gaseous IrI(CO), name: carbonyliodoiridium
functional: ωB97M-V//ωB97X-D3(BJ)
remark: a ground state's spin is unsure
I(5p) character of the hole left by vertical ionisation: 80 %
Ir(5d) character of the hole left by vertical ionisation: 13 %
√⟨r²⟩ of the orbital emptied upon vertical ionization: 2.0 angstrom

gaseous IrO2I, name: iododioxoiridium
functional: ωB97M-V//ωB97X-D3(BJ)
I(5p) character of the hole left by vertical ionisation: 78 %
Ir(5d) character of the hole left by vertical ionisation: 16 %
O(2p) character of the hole left by vertical ionisation: 5 %
√⟨r²⟩ of the orbital emptied upon vertical ionization: 1.8 angstrom

gaseous SnCl3I, name: trichloroiodotin
functional: ωB97M-V//ωB97X-D3(BJ)
I(5p) character of the hole left by vertical ionisation: 94 %
Cl(3p) character of the hole left by vertical ionisation: 5 %
√⟨r²⟩ of the orbital emptied upon vertical ionization: 1.6 angstrom

gaseous CdI2, name: cadmium diiodide
functional: ωB97M-V//ωB97X-D3(BJ)
I(5p) character of the hole left by vertical ionisation: 98 %
√⟨r²⟩ of the orbital emptied upon vertical ionization: 1.9 angstrom

gaseous GeBrI2, name: bromodiiodogermyl radical
functional: ωB97M-V//ωB97X-D3(BJ)
I(5p) character of the hole left by vertical ionisation: 41 %
Ge(4p) character of the hole left by vertical ionisation: 24 %
Ge(4s) character of the hole left by vertical ionisation: 18 %
Br(4p) character of the hole left by vertical ionisation: 14 %
√⟨r²⟩ of the orbital emptied upon vertical ionization: 2.4 angstrom

gaseous CoOI, name: iodooxocobalt
functional: ωB97M-V//ωB97X-D3(BJ)
remark: spin-contaminated
I(5p) character of the hole left by vertical ionisation: 96 %
√⟨r²⟩ of the orbital emptied upon vertical ionization: 1.6 angstrom

gaseous CF2BrI, name: bromodifluoroiodomethane
functional: ωB97M-V//ωB97X-D3(BJ)
I(5p) character of the hole left by vertical ionisation: 83 %
Br(4p) character of the hole left by vertical ionisation: 17 %
√⟨r²⟩ of the orbital emptied upon vertical ionization: 1.9 angstrom

gaseous AlF2I, name: difluoroiodoaluminium
functional: ωB97M-V//ωB97X-D3(BJ)
I(5p) character of the hole left by vertical ionisation: 95 %
√⟨r²⟩ of the orbital emptied upon vertical ionization: 1.5 angstrom

gaseous MgI2, name: magnesium diiodide
functional: ωB97M-V//ωB97X-D3(BJ)
I(5p) character of the hole left by vertical ionisation: 99 %
√⟨r²⟩ of the orbital emptied upon vertical ionization: 2.1 angstrom

gaseous TaI5, name: tantalum pentaiodide
functional: ωB97M-V//ωB97X-D3(BJ)
I(5p) character of the hole left by vertical ionisation: 100 %
√⟨r²⟩ of the orbital emptied upon vertical ionization: 2.6 angstrom

gaseous GeI3, name: triiodogermyl radical
functional: ωB97M-V//ωB97X-D3(BJ)
I(5p) character of the hole left by vertical ionisation: 56 %
Ge(4p) character of the hole left by vertical ionisation: 24 %
Ge(4s) character of the hole left by vertical ionisation: 17 %
√⟨r²⟩ of the orbital emptied upon vertical ionization: 2.4 angstrom

gaseous i-C3F7I, name: heptafluoro-2-iodopropane
functional: ωB97M-V//ωB97X-D3(BJ)
I(5p) character of the hole left by vertical ionisation: 96 %
√⟨r²⟩ of the orbital emptied upon vertical ionization: 1.5 angstrom

gaseous BFI2, name: fluorodiiodoborane
functional: ωB97M-V//ωB97X-D3(BJ)
I(5p) character of the hole left by vertical ionisation: 100 %
√⟨r²⟩ of the orbital emptied upon vertical ionization: 2.4 angstrom

gaseous SiH2BrI, name: bromoiodosilane
functional: ωB97M-V//ωB97X-D3(BJ)
I(5p) character of the hole left by vertical ionisation: 87 %
Br(4p) character of the hole left by vertical ionisation: 10 %
√⟨r²⟩ of the orbital emptied upon vertical ionization: 1.9 angstrom

gaseous SiBr3I, name: tribromoiodosilane
functional: ωB97M-V//ωB97X-D3(BJ)
I(5p) character of the hole left by vertical ionisation: 83 %
Br(4p) character of the hole left by vertical ionisation: 16 %
√⟨r²⟩ of the orbital emptied upon vertical ionization: 2.0 angstrom

gaseous SiI(OMe), name: iodo(methoxo)silicon
functional: ωB97M-V//ωB97X-D3(BJ)
I(5p) character of the hole left by vertical ionisation: 50 %
Si(3s) character of the hole left by vertical ionisation: 22 %
Si(3p) character of the hole left by vertical ionisation: 21 %
√⟨r²⟩ of the orbital emptied upon vertical ionization: 2.1 angstrom

gaseous CoI(CO)3, name: tricarbonyliodocobalt
functional: ωB97M-V//ωB97X-D3(BJ)
remark: a ground state's spin is unsure; spin-contaminated
I(5p) character of the hole left by vertical ionisation: 86 %
Co(3d) character of the hole left by vertical ionisation: 10 %
√⟨r²⟩ of the orbital emptied upon vertical ionization: 1.7 angstrom

gaseous SnI3, name: tin triiodide
functional: ωB97M-V//ωB97X-D3(BJ)
I(5p) character of the hole left by vertical ionisation: 53 %
Sn(5p) character of the hole left by vertical ionisation: 25 %
Sn(5s) character of the hole left by vertical ionisation: 20 %
√⟨r²⟩ of the orbital emptied upon vertical ionization: 2.5 angstrom

gaseous PdI, name: palladium monoiodide
functional: ωB97M-V//ωB97X-D3(BJ)
I(5p) character of the hole left by vertical ionisation: 92 %
Pd(4d) character of the hole left by vertical ionisation: 8 %
√⟨r²⟩ of the orbital emptied upon vertical ionization: 1.6 angstrom

gaseous SiClI3, name: chlorotriiodosilane
functional: ωB97M-V//ωB97X-D3(BJ)
I(5p) character of the hole left by vertical ionisation: 100 %
√⟨r²⟩ of the orbital emptied upon vertical ionization: 2.7 angstrom

gaseous SiHF2I, name: difluoroiodosilane
functional: ωB97M-V//ωB97X-D3(BJ)
I(5p) character of the hole left by vertical ionisation: 94 %
√⟨r²⟩ of the orbital emptied upon vertical ionization: 1.5 angstrom

gaseous LuI3, name: lutetium triiodide
functional: ωB97M-V//ωB97X-D3(BJ)
I(5p) character of the hole left by vertical ionisation: 99 %
√⟨r²⟩ of the orbital emptied upon vertical ionization: 3.0 angstrom

gaseous ZnClI, name: chloroiodozinc
functional: ωB97M-V//ωB97X-D3(BJ)
I(5p) character of the hole left by vertical ionisation: 97 %
√⟨r²⟩ of the orbital emptied upon vertical ionization: 1.6 angstrom

gaseous RuO2I2, name: diiododioxoruthenium
functional: ωB97M-V//ωB97X-D3(BJ)
I(5p) character of the hole left by vertical ionisation: 88 %
Ru(4d) character of the hole left by vertical ionisation: 7 %
O(2p) character of the hole left by vertical ionisation: 4 %
√⟨r²⟩ of the orbital emptied upon vertical ionization: 1.9 angstrom